{"formula": "protolytic elimination of HCl from WO₂Cl₂ + H₂O₂ to form WO₂(OOH)Cl in the gas phase", "xc": "PW6B95-D3(BJ)//ωB97X-D3(BJ)", "remark": "the same calculation in ωB97M-V missed its lab check on transition metals' reaction enthalpies", "molar reaction enthalpy Δ_rH at T = 298 K [kJ/mol]": 11.7}